## CaFe6Ga6 (space group Immm)
DFT (r2SCAN) results
density ρ: 7.03 g/cm³
energy relative to competing phases: 43 meV atom⁻¹
cohesive energy Ec: 3.82 eV/atom
electronic DOS g(EF): 0.54 per eV per atom